baddeleyite-type HfO₂, substitutional N on the O site, on the O site with 3 Hf neighbours at a mean 2.08 Å, net spin 1 μB at charge +2 and 0 μB at charge +1, in a metastable form at charge +1; DFT (r2SCAN) (remark: it has rearranged away from the named sites; one charge is never the lowest (negative U); such barriers missed their lab check, and real ones can be far lower); classical capture barrier from the configuration-coordinate curves (electron capture at charge +2): 1.91 eV
beta-Si₃N₄, Ir interstitial defect, net spin 2 μB at charge +1 and 1 μB at charge 0; hybrid DFT (HSE06) (remark: from an extrapolated curve; such barriers missed their lab check, and real ones can be far lower); classical capture barrier from the configuration-coordinate curves (hole capture at charge 0): 0.63 eV